Calculated properties

GeSe$_{2}$ [I-42d, #122] (biaxially strained by +2.4% in the (001) plane, cell otherwise fixed) was studied in HSE, where its average nearest-neighbor distance equals 2.376 Å, its shortest center-to-vertex distance in the Ge coordination polyhedron equals 2.376 Å and its distance from germanium to the furthest atom in its first coordination sphere equals 2.376 Å. Within r²SCAN, In$_{2}$Au [Pnma, #62] is found to have a distance from indium to the furthest atom in its first coordination sphere of 3.611 Å. AgSnLaN [Cmcm, #63] was studied in r²SCAN, where its electronic DOS in a window of about ±0.2 eV centered on the Fermi energy equals 0.414 states/eV per atom. GaLi$_{3}$Te$_{4}$ [I-42m, #121] was studied in r²SCAN, where its crystallographic density D$_{x}$ equals 4.262 g/cm3, its average nearest-neighbor distance equals 2.663 Å, its cell parameter a equals 5.671 Å and its lattice constant c equals 14.56 Å. Within HSE, AlIn$_{3}$ScN$_{5}$ [Imm2, #44] is found to have an effective mass of electrons of 0.18 m_e. C5H5ClIAs [P21/m] (at 3 GPa) was studied in r2SCAN+D3(BJ), where its distance from iodine to the furthest atom in its first coordination sphere equals 1.650 Å and its relative change in volume ΔV/V$_{0}$ equals -19.95 %. Within HSE, Al$_{2}$InGaN$_{4}$ [C2/m, #12] (uniaxial strain ε = -1.5% along [001]) is found to have a calculated smallest direct gap of 3.499 eV, an E$_{strained}$ − E$_{unstrained}$ of 2.676 meV atom⁻¹ and a uniaxial stress (tension positive) of -6.000 GPa. Within GFN1-xTB (tight binding), SbGa$_{3}$P$_{4}$ [P3m1, #156] (remark: without LO-TO splitting) is found to have a highest optical phonon frequency at Γ of 342 cm^-1. Within PET-MAD-S 1.6 (machine-learned potential), Pd3Se4 [C2/m] (-1.5% uniaxial strain along [100]) is found to have an E$_{strained}$ − E$_{unstrained}$ of 0.922 meV atom⁻¹ and a uniaxial stress (tension positive) of -1.009 GPa. PbCdK$_{2}$ [Cmcm, #63] was studied in optB88-vdW, where its modulus of rigidity (Hill average) equals 9.16 GPa, its E$_{Hill}$ equals 23.02 GPa, its polycrystalline Poisson's ratio ν (Hill average) equals 0.256, its longitudinal wave velocity of the polycrystalline aggregate equals 2.530 km s⁻¹, its speed of sound (shear waves, polycrystal) equals 1.448 km s⁻¹ and its Debye temperature from elastic constants equals 142.7 K. Experimentally, CO2 (solid, Pa-3) at ambient pressure has a refractive index of 1.41 (at 589 nm). Within HSE06+BSE, CO$_{2}$ [P4$_{2}$/mnm, #136] (8 GPa) is found to have a binding energy E$_{b}$ of the lowest-energy direct exciton of 4.003 eV, a reflectivity at 589 nm of 5.864 % and a refractive index n (λ = 589 nm) of 1.639. Within r²SCAN, PtV$_{3}$Nb$_{2}$ [Cmmm, #65] is found to have an electronic DOS in a window of about ±0.2 eV centered on the Fermi energy of 0.826 states/eV per atom.